Within r2SCAN meta-GGA, an In atom (neighbours O at 2.11, 2.12, 2.22, 2.24 and 2.29 Å; nearest metal Zn at 3.00 Å; 4.64 Å from the defect) at an O vacancy (charge +1; the missing O was bonded to 1 In, 1 Ga and 2 Zn; nearest metals Ga at 1.9 Å, Zn at 2.0 Å, Zn at 2.3 Å, In at 2.5 Å and Zn at 3.0 Å) in InGaZnO4 quenched into the amorphous state at 3 K ps⁻¹ (remark: a learned potential made the glass; this form is never the stable one in HSE06) is found to have a spin-up minus spin-down s-electron count in the atomic PAW sphere of 0.006 electrons, a p-orbital spin population in the atom's PAW sphere of 0.004 electrons and a d-orbital spin population in the atom's PAW sphere of 0.001 electrons.